Simulation summary

[one-shot HSE06 on r²SCAN+rVV10 orbitals and geometries] a free-standing (101) film of 8 cation layers cut from polar orthorhombic (Pca21) ZrO2, polar axis c, with 1 × (O replaced by NH) on each face per 37 Å² cell (remark: not checked against measurements; it may have no barrier to the lower form; sensitive to the arrangement of H; only metastable): ΔIP vs. bare film (bulk VBM reference, mean of both surfaces) = -0.21 eV
[one-shot HSE06 on r²SCAN+rVV10 orbitals and geometries] freestanding (100)-oriented Hf0.5Zr0.5O2 thin film 6 cation layers thick, cut from the ferroelectric orthorhombic Pca2_1 phase, polar axis c, Hf and Zr in alternate planes, with 2 NH3 taken up on each face per 26 Å² cell (remark: not checked against measurements; sensitive to the arrangement of H): ΔIP vs. bare film (bulk VBM reference, mean of both surfaces) = -3.39 eV